First-principles data

the reaction MoH2Cp2* → MoHCp2* + H* on Mo(110) precovered with 4.6 NH per nm², 1.75 nm² cell | harmonic transition-state theory on optB88-vdW//rev-vdW-DF2 (remark: the same calculation in rev-vdW-DF2 missed its lab check on clean surfaces' barriers; may be too fast, as any rise to the separated fragments isn't counted) | log10 k_fwd (s⁻¹) at 200 °C: 11.7 | log10 k_fwd (s⁻¹) at 300 °C: 12.0 | log10 k_fwd (s⁻¹) at 400 °C: 12.2 | log10 of the reactive sticking coefficient at 300 °C, neglecting site blocking by the layer: 0.0
c-[C(C(C)(CH₂))CCHC(CH₃)(O)CHCH]* + O* → c-[C(C(C)(CH₂))CCC(CH₃)(O)CHCH]* + OH* on Ru(101̄1) | harmonic transition-state theory on optB88-vdW//rev-vdW-DF2 (remark: the same calculation in rev-vdW-DF2 missed its lab check on barriers; the barrier may be too low, as DFT didn't follow the whole path) | base-10 logarithm of the per-site forward rate constant in s⁻¹ at 200 °C and unit coverages: -2.3 | base-10 logarithm of the per-site forward rate constant in s⁻¹ at 300 °C and unit coverages: 0.5 | base-10 logarithm of the per-site forward rate constant in s⁻¹ at 400 °C and unit coverages: 2.4 | log10 of the reverse rate coefficient in s⁻¹ per surface site at 300 °C, for unit coverages of the reacting species: 4.3
reaction Rh(acac)(CO)2* → Rh(acac)(CO)* + CO* on Rh(111), acac: acetylacetonate | harmonic transition-state theory on optB88-vdW//rev-vdW-DF2 (remark: the same calculation in rev-vdW-DF2 missed its lab check on barriers) | log10 k_fwd (s⁻¹) at 200 °C: 10.5 | log10 k_fwd (s⁻¹) at 300 °C: 10.9 | log10 k_fwd (s⁻¹) at 400 °C: 11.3 | log10 of the reverse rate coefficient in s⁻¹ per surface site at 300 °C, for unit coverages of the reacting species: 9.9 | log10 of the reactive uptake coefficient per gas-surface collision at T = 300 °C: 0.0
NH₂* dissociation to NH* + H* at the (111) surface of iridium | harmonic transition-state theory on rev-vdW-DF2 (remark: this method missed its lab check on barriers) | log10 k_fwd (s⁻¹) at 200 °C: 3.8 | log10 k_fwd (s⁻¹) at 300 °C: 5.5 | log10 k_fwd (s⁻¹) at 400 °C: 6.7 | log10 of the reverse rate coefficient in s⁻¹ per surface site at 300 °C, for unit coverages of the reacting species: 2.3
loss of I from Al(N(CH₃)₂)I* to form Al(N(CH₃)₂)* and I* on the mixed Al/Sc termination of Al₃Sc(111) | harmonic transition-state theory on optB88-vdW//rev-vdW-DF2 (remark: the same calculation in rev-vdW-DF2 missed its lab check on barriers) | log10 k_fwd (s⁻¹) at 200 °C: 10.6 | log10 k_fwd (s⁻¹) at 300 °C: 11.2 | log10 k_fwd (s⁻¹) at 400 °C: 11.6 | log10 of the reverse rate coefficient in s⁻¹ per surface site at 300 °C, for unit coverages of the reacting species: 11.1
elementary step CH₃NH₂* + * → CH₃* + NH₂* on Al-terminated RuAl(100) | harmonic transition-state theory on rev-vdW-DF2 (remark: this method missed its lab check on barriers; the program warned about an electronic state) | log10 k_fwd (s⁻¹) at 200 °C: -4.2 | log10 k_fwd (s⁻¹) at 300 °C: -1.1 | log10 k_fwd (s⁻¹) at 400 °C: 1.1
reaction cyclo[CH(SiI)CHCHCHCH]* → cyclo[CH(Si)CHCHCHCH]* + I* on Si-terminated hexagonal MoSi2(10-11) | harmonic transition-state theory on r2SCAN+rVV10//rev-vdW-DF2 (remark: the same calculation in rev-vdW-DF2 missed its lab check on barriers) | log10 k_fwd (s⁻¹) at 200 °C: 5.9 | log10 k_fwd (s⁻¹) at 300 °C: 7.0 | log10 k_fwd (s⁻¹) at 400 °C: 7.8
the reaction MoO(NH2)Cl4* + H* → MoO(NH2)Cl3* + HCl* on Mo/N-terminated β-Mo2N(001) | harmonic transition-state theory on rev-vdW-DF2 (remark: this method missed its lab check on barriers; a much lower path may exist; only an estimate, as no saddle converged) | base-10 logarithm of the per-site forward rate constant in s⁻¹ at 200 °C and unit coverages: 0.2 | base-10 logarithm of the per-site forward rate constant in s⁻¹ at 300 °C and unit coverages: 2.6 | base-10 logarithm of the per-site forward rate constant in s⁻¹ at 400 °C and unit coverages: 4.4 | log10 of the reverse rate coefficient in s⁻¹ per surface site at 300 °C, for unit coverages of the reacting species: -3.6